Simulation summary

| compound | symmetry | case | method | remark | valence band maximum below the vacuum level [eV] |
|---|---|---|---|---|---|
| Rb2NiBr4Cl2 | I4/mmm | (101) surface, 17.3 Å film | r2SCAN+rVV10 | - | 6.05 |
| UPb2TeO8 | P21/c, no. 14 | (001) surface plane, 11.9 Å thick film | HSE | - | 6.61 |
| InAl3P2As2 | Cm, no. 8 | (010) surface plane, 8.0 Å thick film | HSE | - | 5.95 |
| cesium nickel bromide (CsNiBr3) | P63/mmc, no. 194 | (11-20) surface plane, 14.8 Å thick film | optPBE-vdW | - | 5.49 |
| SnGe2Se2Te | Cmc21 | (100) surface, 8.7 Å film | r²SCAN | - | 4.78 |
| HfSn2S2Se4 | - | neutral Se vacancy (next to 2 Hf and 1 Sn) in a sheet, 27-atom cell | optB88-vdW | doubtful | 6.01 |
| CsRbHOCl | Cm, no. 8 | (010) surface plane, 6.5 Å thick film | r2SCAN+D4 | - | 4.57 |
| potassium rhodium telluride (KRhTe2) | P-3m1, no. 164 | (10-10) surface plane, 17.7 Å thick film | r²SCAN | - | 4.03 |
| BSe | - | 2D sheet | HSE | - | 6.30 |
| Cs2PbSbH | P21/m | (010) surface, 7.0 Å film | HSE | - | 3.31 |
| Na4InBr5 | - | (100) film, about 14 Å thick ({310} on the underlying cubic axes), with Ag for the outermost Na | HSE | - | 4.95 |
| AgAsO3 | C2/m, no. 12 | (110) surface plane, 4.1 Å thick film | HISS | - | 7.74 |
| WMoSSe3 | Pmc21, no. 26 | 2D sheet, 1-layer slab | TASK | doubtful | 5.59 |
| indium tantalum oxide (InTaO4) | C2/m, no. 12 | (001) surface plane, 6.6 Å thick film | GGA-PBEsol | - | 8.00 |
| Sn3Ge2Si | Cm | (010) surface, 4.3 Å film, hydrogen-capped | GGA-PBEsol | - | 4.92 |
| Sc4STe5 | C2/m, no. 12 | (010) surface plane, 7.8 Å thick film | HSE | - | 5.08 |
| magnesium zinc fluoride (MgZn2F6) | P-31m, no. 162 | (10-10) surface plane, 17.7 Å thick film | HSE | - | 9.29 |
| WMo2S5Te | - | neutral S vacancy (V_S) (site 2 of 5) in a sheet, calculated in a cell of 27 atoms | HISS | doubtful | 5.41 |
| GaAl4PSb4 | Imm2, no. 44 | (100) surface plane, 8.5 Å thick film | HSE | - | 5.41 |
| CdZn3S2Te2 | P3m1, no. 156 | (11-20) surface plane, 6.2 Å thick film | GGA-PBEsol | - | 5.59 |
| Rb2SiF6 | Fm-3m | (110) surface, 11.9 Å film | HSE06@PBE | - | 9.86 |
| Pb2CdSnSe4 | R3m | (11-20) surface, 6.3 Å film | SG4 | - | 4.49 |
| Hg5S3Se2 | C2, no. 5 | (100) surface plane, 4.7 Å thick film | HSE | - | 6.40 |
| cadmium zinc oxide (CdZnO2) | Pna21, no. 33 | (100) surface plane, 5.9 Å thick film | optPBE-vdW | - | 5.71 |